Simulation summary

According to r2SCAN with a full core hole, an O atom (neighbours In at 2.06 Å (which has 4 O), In at 2.07 Å (4 O), In at 2.17 Å (6 O); 2.48 Å from the defect) at an O vacancy (charge +2; the missing O was bonded to 3 In; nearest metals In at 2.1 Å, In at 2.2 Å, In at 2.4 Å, Ga at 3.2 Å and In at 3.3 Å) in a-InGaZnO₄ (remark: such values missed their lab check; a learned potential made the glass) has an O K-edge NEXAFS onset shift referenced to the same atom without the defect of -0.09 eV and a centre-of-gravity shift of the O K-edge absorption spectrum with respect to the same atom in the defect-free cell of -0.20 eV.
At the PBEsol level, the band of the Mo-F stretch of F bonded to Mo (the higher in wavenumber of 2 such; one mode per cell) at the reacting site before the step O-H* + O-MoF5* → (O)2MoF4* + HF (earlier: MoF6 binds at O-H and loses F as HF) on hydroxylated (0001) surface of α-Al₂O₃ at a bridging OH coverage of 15.3 nm⁻² (1.4 nm² cell) (remark: not checked against measurements; rough, from few k-points) shows an in-plane IR intensity per cell (x + y) of 67 km/mol.
At the r2SCAN+rVV10//rev-vdW-DF2 level, the cleavage of CH₃CH₂OH* into CH₃CHOH* and H* on the (0001) face of ruthenium predosed with 1.9 chd per square nanometre (1.59 nm² cell, chd: 1,3-cyclohexadiene) (remark: the same calculation in rev-vdW-DF2 missed its lab check on clean surfaces' barriers; the clean surface's cell may differ in width) shows a ΔΔE_TS (covered − clean, each vs. gas phase) of 0.43 eV.
At the r2SCAN+rVV10 on rev-vdW-DF2 geometries level, an ordered monolayer of the thiol C12H23F3S (R-SH → RS* + ½ H2, R = 12,12,12-trifluorododecyl) on adsorbate-free RuAl(110) (remark: this kind of calculation missed its lab check; r2SCAN+rVV10's magnetism here may be an artefact) shows a most favorable packing density by energy per molecule (3.19 or 3.99) of 3.99 molecules/nm².
According to PBEsol, the band of the bend of SiH bonded to three Si (4 modes per cell) beside the reacting site before the step Ge2H6(g) → GeH3* + GeH3* (at two bonded surface atoms (bare Si and bare Ge)) on otherwise H-saturated Si(110) surface (1.3 nm² cell) (remark: not checked against measurements) has a per-cell infrared absorption intensity for light polarized normal to the surface of 1.6 km/mol.
According to HSE06, Ca at the Hf position in HfO₂ (hafnia) [P4₂/nmc] (with the pure elements as reservoirs) (remark: a hybrid suits this metal reservoir poorly; not checked against measurements) has a defect formation energy at the valence band maximum (q = 0) of 5.94 eV.
At the r2SCAN+rVV10 level, the reaction Al-N + HCl → Al-Cl + H-N of one molecule with one Al-N bond in amorphous Al3O3N (at one 1.97 Å bond picked for a low transition state and for a low product, with the attacked Al bonded to 2 O and 2 N, and the leaving N to 4 Al at angles of 106°, 113° and 117° to the bond) (remark: a learned potential made the glass; the molecule falls apart with no barrier) shows a computed Γ-point band gap of the product supercell of 3.92 eV.
According to r2SCAN+rVV10, one Si atom on free-standing graphene with a trivacancy (at the transition state for passing through) (remark: bonds of the sheet break open; the top is no saddle, but the path's highest minimum) has a total spin magnetic moment of 0.00 μ_B.
According to RPBE//rev-vdW-DF2, N2H4 adsorbed on Rh(211) precovered with 1.7 acac per nm² (1.78 nm² cell, acac: acetylacetonate) (remark: the same calculation in rev-vdW-DF2 missed its lab check on clean surfaces; the clean surface's cell may differ in width) has a weakening of adsorption relative to the clean surface (positive if weaker) of 0.15 eV.
At the PBEsol ΔSCF on r2SCAN+rVV10 geometries level, a surface O atom (bonded to H and Si, and to Al of the adsorbate; donating an H bond to N; 0.1 Å below the adsorbate-free surface's top heavy atom) beside intact adsorbed AlEt3 on (0001) surface of β-Si₃N₄ with OH and NH coverages of 6.0 and 6.0 nm⁻² (coverage 0.67 per nm²) (remark: its lab check passed, but had no case like this; the surface is metastable, as it has a lower form) shows an E_B(O 1s) (adsorbate-free surface E_vac = 0, calibrated to one experimental line) of 538.29 eV.
According to r²SCAN, Hf₀.₅Zr₀.₅O₂:(Sc,P) in the polar Pca2₁ phase, on 9.38% and 9.38% of cation sites respectively (stress-free, one quasi-random Hf13Zr13Sc3P3O64 cell, single domain, axis 1 the long one and 3 along the polarization as counted from fluorite) (remark: not checked against measurements) has a stiffness tensor element c44 of 68 GPa, a stiffness tensor element c55 of 48 GPa and a stiffness tensor element c66 of 74 GPa.
At the PBEsol on HSE06 geometries level, vanadium at the Ti position in tetragonal STO [I4/mcm] (charge -1, spin 1, about C1 symmetry, nucleus: Ti with 6 O at 1.84 to 2.04 Å, 3.85 Å from the atom with the most spin) (remark: some of the distortion may be the host's own) shows a net spin within the atom's Voronoi cell of 0.071 electrons.
According to r2SCAN + Kubo-Greenwood on PBEsol geometries, antisite disorder in TiSi (titanium monosilicide) [Pnma] (long-range order parameter 0.50, where 1 is ordered and 0 random, begun with parallel moments, atoms at rest, averaged over directions) (remark: not checked against measurements; the lattice partly rebuilt itself on relaxing; a cell changed shape, which a film might not allow; this functional tends to overestimate metals' moments; relaxed without spin) has a residual resistivity ρ_↑ of the spin channel parallel to the initial magnetic moments of 390 μΩ cm and a spin-down residual resistivity (spin antiparallel to the initial moments) of 390 μΩ cm.
At the r2SCAN+rVV10 level, a supported Bi_4 cluster on θ-TaN(0001) terminated by a complete NH layer at the next N positions (lowest form found, unreacted with the surface) (remark: this method missed its lab check; the program warned about an electronic state; the slab's magnetism may be an artefact; an idealized termination) shows a cohesive energy per atom of the adsorbed cluster, including its bonding to the surface, vs. free atoms (positive = bound) of 2.14 eV and a dissociation energy into adsorbed 2-atom and 2-atom clusters of 3.00 eV.
At the HSE06 level, amorphous indium gallium oxide (In:Ga = 2:1 in atomic ratio) with interstitial fluorine (mean over 4 sites with 3 In around the defect's anion, Fermi level at the conduction band minimum, against ½F2) (remark: a learned potential made the glass; not checked against measurements) shows an energy required to form the defect in charge state -1 of -2.95 eV.
According to HSE06 ΔSCF on r2SCAN+rVV10 geometries, a Cl atom (in Cl3Ti; bonded to Ti, and to In of the surface) of reacted TiCl4 (split into Cl3Ti (on In and O) and Cl (on In)) on clean bixbyite In₂O₃(111) surface (coverage 0.56 per nm²) (remark: not checked against measurements; other products may be lower) has a Cl 2p3/2 binding energy shift relative to Cl bonded to Ti in gas-phase TiCl₄ of -2.21 eV.
According to rev-vdW-DF2, MoOBr₃ surface species on a Mo₅Si₃(110) slab with silicon termination (remark: this method missed its lab check on binding energies) has a harmonic free energy of adsorption at 10 Pa and 200 °C of -2.06 eV, a harmonic free energy of adsorption at 10 Pa and 300 °C of -1.74 eV and a harmonic free energy of adsorption at 10 Pa and 400 °C of -1.42 eV.
At the HSE06 ΔSCF on r2SCAN+rVV10 geometries level, a Si atom (in Cl5Si2; bonded to 2 Cl and Si, and to O of the surface) of reacted Si2Cl6 (split into Cl5Si2 (on O) and Cl (on Zn)) on hydroxylated w-ZnO(0001) with a bridging OH coverage of 5.6 nm⁻² (coverage 0.92 per nm²) (remark: not checked against measurements; the slab has an unscreened polarization field; other products may be lower) shows a Si 2p3/2 core-level shift (CLS) from the line of Si with bonds to 3 Cl and to Si in gas-phase Si₂Cl₆ of -3.51 eV.
At the binary-encounter-Bethe (BEB) theory on G0W0 levels//ωB97X-D3(BJ) level, gaseous Ge(Me-amd)2 (name: bis(N,N'-dimethylacetamidinato)germanium) (remark: not checked against measurements) shows a k_iz (Maxwellian, T_e = 2 eV) of 2.1e-15 m³/s, a k_iz (Maxwellian, T_e = 3 eV) of 1.2e-14 m³/s, a k_iz (Maxwellian, T_e = 5 eV) of 6.2e-14 m³/s and a k_iz (Maxwellian, T_e = 10 eV) of 2.8e-13 m³/s.
According to r²SCAN, Se-substituted beta-Ga₂O₃ (C2/m, O-site fraction 1.11%, dopant concentration 6.3×10²⁰ cm⁻³) (periodic array of neutral dopants, site beside 3 Ga (1 of them tetrahedral), at the undoped r2SCAN lattice, no spin-orbit coupling) (remark: not checked against measurements) has a number of delocalized host-band carriers per dopant atom of 0.00.
According to PBE0-D3(BJ)//ωB97X-D3(BJ), the gas-phase dissociative ionization e⁻ + Cr(CO)4(NMe3) → Cr(CO)4 + NMe3⁺ + 2 e⁻ (remark: not checked against measurements) has a thermodynamic energy threshold E_thr at 0 K of 9.06 eV.
According to r²SCAN, Cl_O in amorphous In-Zn oxide (In:Zn = 5:1) (at an O site originally bonded to In at 2.04 Å, In at 2.07 Å, In at 2.11 Å) (remark: a learned potential made the glass; not checked against measurements; one site in one model; one of its charges may have a lower form; it settled at another place or with other bonds; in a larger cell the conduction band may take its electrons) has a (+1/−1) charge transition level below the CBM of -2.31 eV.
At the r²SCAN level, an added chlorine atom in amorphous Ta₅₀Si₂₀N₃₀ (mean over cells) (remark: not checked against measurements; a site's energy may be too low, if the glass itself settled; a most stable site has a host atom moved to another place, and a lower one may have been missed; a lower path may have been missed; the glass itself settled at a site, which makes this unsure; the chain of hops may not join up in DFT; a learned potential made the glass) shows a ZPVE correction to the diffusion activation energy of -0.01 eV.
According to HSE06, Cd at the As position in α-arsenic tritelluride (on the 4i site with 6 Te neighbours at a mean 2.87 Å) (remark: spin-orbit coupling matters here, and is left out; a charge may not be stable; this method missed its lab check) has a (+1/−1) charge transition level above the VBM of 0.04 eV and a (+1/−1) charge transition level below the CBM of 0.69 eV.
According to LAK on r2SCAN geometries, an O atom (bonded to 3 In and 1 Ga; 3.40 Å from the defect) at an O vacancy with one H 3.4 Å away (charge -1; as H on metal; the missing O was bonded to 2 In, 1 Ga and 1 Zn; the metals nearest to the vacant site are In at 1.9 Å, In at 1.9 Å, In at 2.5 Å, Zn at 2.5 Å and Ga at 3.3 Å) in amorphous indium gallium zinc oxide with an atomic ratio of In:Ga:Zn = 3:1:1 (remark: such values missed their lab check; a learned potential made the glass; metals trap two of the electrons, and in HSE06 such forms are almost never as stable as charge +1) has a ¹⁷O quadrupole coupling C_Q (eQV_zz/h) of 2.78 MHz.
According to binary-encounter-Bethe (BEB) theory on G0W0 levels//ωB97X-D3(BJ), gaseous ReOF3 (name: trifluorooxorhenium) (remark: not checked against measurements) has a total electron ionization cross section at 100 eV of 9.41 Å², a total electron ionization cross section at 200 eV of 8.51 Å², a total electron ionization cross section at 500 eV of 5.57 Å² and a total electron ionization cross section at 1000 eV of 3.53 Å².
According to r2SCAN+rVV10, InMe3 adsorbed on Ge(111), with one H on each top Ge atom (coverage 0.80 per nm², intact) (remark: at best metastable, as a reacted form is lower in r2SCAN+rVV10) has an energy cost of deforming the surface to its adsorbed geometry of 0.01 eV, an adsorbate deformation energy of 0.01 eV, an adsorbate-surface interaction energy E_int at the adsorbed geometry of -0.45 eV and a change in nonlocal dispersion energy on adsorption of -0.26 eV.
According to HSE06, C interstitial defect in the vicinity of the nitrided SiO₂/4H-SiC{0001} polar-face interface (0.6 Å into the amorphous SiO2 from interface 2, the C face, (000-1), of 4H-SiC against nitrided SiO2, bonded to 1 C + 3 Si at charge +2, bonded to 1 C + 2 Si at charge -4) (remark: one site in one model; one charge is only metastable; includes a wider rearrangement of the stack; the defect moves or rebonds away from this site; this method missed its lab check; includes rebonding) has a vertical charge transition level (charge -1 to 0) above the valence-band maximum of 4H-SiC of 1.76 eV, a Franck-Condon relaxation energy in charge state 0 after the vertical transition from -1 of 1.43 eV and a ΔQ (0/-1) of 16.0 amu^½ Å.
According to HISS, H_i defect in amorphous In-Ga-Zn oxide, cation ratio In:Ga:Zn = 1:1:2 (remark: a learned potential made the glass; the activation energy is too high, to judge by measurements) has a standard deviation over samples of the long-range migration barrier from the deepest site, charge +1 of 0.16 eV.
At the r²SCAN level, Hf on Si's site near the interface of monoclinic HfO2(001) on amorphous SiO2 (0.9 Å into the amorphous SiO2 from interface 2, at a site bonded to 4 O, Fermi level at the VBM of monoclinic HfO2, against hcp Hf and Si) (remark: one site in one model; not checked against measurements) shows a formation energy of the 0 charge state of -1.69 eV and a formation energy of the -1 charge state of 3.06 eV.
According to optB88-vdW//rev-vdW-DF2, Ti(CH3)2Cp2 adsorbed on N/Ti-terminated TiN(100) (remark: the same calculation in rev-vdW-DF2 missed its lab check on binding energies) has a harmonic free energy of adsorption at 10 Pa and 200 °C of 0.27 eV, a harmonic free energy of adsorption at 10 Pa and 300 °C of 0.54 eV and a harmonic free energy of adsorption at 10 Pa and 400 °C of 0.80 eV.
According to optB88-vdW//rev-vdW-DF2, *CH₃C(CH₂)OH → *CH₃C(CH)OH + *H over Pt(111) (remark: not checked against measurements) has a ΔE_r (each adsorbed species calculated separately) of 0.10 eV.